Computed values

tetragonal AgIn2AsS2 (space group No. 119) / G0W0 from r2SCAN, with spin-orbit coupling where it matters, at 300 K / m*_DOS (electrons, G0W0): 0.09 m_e
orthorhombic BaNi5Sb3 (space group No. 63) / r²SCAN / bulk modulus: 106 GPa
monoclinic BiScO4 (space group No. 13), treated as non-magnetic / HSE / calculated VBM–CBM gap: 2.79 eV
monoclinic Li2Ti4O9 (space group No. 12) / r2SCANh (remark: without LO-TO splitting) / highest optical phonon frequency at Γ: 959 cm⁻¹
AlVMoO7 (space group Pnma) / r2SCAN+U / mass per unit volume: 3.38 g cm⁻³ / energy relative to competing phases: 0 meV per atom
tetragonal CsPb12 (space group No. 139) / r²SCAN / net magnetic moment μ: 0.00 μ_B/atom
hexagonal Pt2B (space group No. 194) / r²SCAN / mass per unit volume: 17.36 g cm⁻³ / energy relative to competing phases: 91 meV per atom / crystal binding energy relative to isolated atoms: 6.04 eV atom⁻¹ / N(E_F): 0.60 per eV per atom
trigonal CdCrIO6 (space group No. 149) / HSE (remark: without scattering by spins) / phonon thermal conductivity along a at 300 K from the BTE with HSE06 force constants: 10.99 W/mK / BTE-calculated LTC along the b axis at 300 K using HSE06: 10.99 W/mK / κ_L along c at 300 K (HSE06, phonon BTE): 4.99 W/mK / directionally averaged lattice thermal conductivity κ_L of the isotopically pure crystal at 300 K from the HSE06 phonon BTE: 9.14 W/mK / BTE-calculated κ_latt in the direction of easiest heat flow at 300 K (DFT-HSE06): 10.99 W/mK
trigonal BiPdSbO6 (space group No. 149) / r²SCAN / lattice thermal conductivity along the most conductive direction at 300 K (BTE, r2SCAN): 7.67 W/mK
orthorhombic Hg5O4Br2 (010) (space group No. 72) / r²SCAN / surface energy per unit area: 0.20 J/m^2
orthorhombic HoCoGe3 (space group No. 65) / phonons alone in r2SCAN, at 300 K / electronic mean free path ℓ at T = 300 K calculated with r²SCAN: 3.8 nm
orthorhombic ThWB4 (space group No. 65) / r2SCAN, intrinsic part, bands filled at 300 K / SHC for spin along the spin-current direction (r2SCAN): 170 ħ/e S/cm / spin-Hall conductivity (SHC) at the r²SCAN level: -26 ħ/e S/cm
rhombohedral Sc2PS (10-14) (space group No. 166) / r²SCAN / work function φ: 3.20 eV
orthorhombic Mn2TiO4 (space group No. 74) / r2SCAN+U, with HSE06's ε∞ / ε(0): 98.1
orthorhombic ScInTe3 (space group No. 36) / r2SCAN with the gap of HSE06, with independent particles / max. principal optical refractive index extrapolated to zero photon energy: 3.16 / E_0 (Wemple-DiDomenico model): 3.4 eV
L12 MnZn3 (221) / r²SCAN / surface energy per unit area: 1.28 J/m^2
rhombohedral Zn3BeS4 (space group No. 160) / r2SCAN+rVV10 / E_f: -1.00 eV atom⁻¹
monoclinic Hf3C2O (space group No. 12) / r²SCAN / width of the energy window where the principal components of Re ε differ in sign: 0.00 eV / C*: 28 / perceptual lightness L*: 74 / red–green coordinate a*: 6 / b* value: 27 / lowest plasma energy ħω_p over all polarisations: 3.88 eV
monoclinic Mn3CoB4 (space group No. 6) / r²SCAN / shear modulus: 176 GPa / elastic modulus (E): 430 GPa
tetragonal MgCdZn2Te4 (space group No. 82) / HSE / net magnetic moment μ: 0.00 μ_B/atom
TiIr3Al2 (space group P4/mmm) / r²SCAN / width of the energy window where the principal components of Re ε differ in sign: 0.00 eV / C*: 4 / perceptual lightness L*: 75 / red–green coordinate a*: 3 / b* value: 3 / lowest plasma energy ħω_p over all polarisations: 5.21 eV
LiCrMo2O8 (space group P-1) / r2SCAN+U with the gap of HSE06, with independent particles / film k at 248 nm: 0.31 / n_film(248 nm): 2.65
orthorhombic Sc4GeS2 (space group No. 62) / r²SCAN / E_f: -1.54 eV atom⁻¹
tetragonal Ti2Cu3 (space group No. 129) / r2SCAN+rVV10, for the best-conducting or the mean polarisation (remark: above a zero of ε1 at 0.66 eV that is too damped to count) / lowest plasmon energy (best-conducting or mean polarization): 14.42 eV